YZn₅ in P6/mmm; r²SCAN+rVV10; net spin moment 0.0 Bohr magnetons per atom